Computed values

[HSEsol] half-Heusler TiNiSi, uniaxial [111] strain of -0.8%: calculated energy gap = 0.96 eV
[LDA+U] ScZnInO4 [R3m, rhombohedral], (0001) in-plane biaxial strain of +3%: calculated energy gap = 1.75 eV
[hybrid DFT (HSE06)] SnGeO4 [P-42_1m, tetragonal]: calculated energy gap = 2.39 eV
[DFT (LDA)] Cd2AsCl [P3m1, trigonal], 3 GPa: calculated energy gap = 0.00 eV
[DFT (PBE)] WMoSe4, sheet, +3.6% uniaxial strain in its plane, at right angles to a shortest lattice vector, other dimensions held: calculated energy gap = 1.41 eV
[rev-vdW-DF2] SbBN2 [P-3m1, trigonal]: calculated energy gap = 1.52 eV
[optB88-vdW] CrVS4 [P2/m, monoclinic]: calculated energy gap = 0.00 eV
[DFT (LDA)] wurtzite ZnS [P6_3mc, hexagonal], (0001) in-plane biaxial strain of +2%: calculated energy gap = 1.85 eV [lab value: unstrained ZnS (2H, P63mc): band gap 3.91 eV (2 K, gap at Gamma)]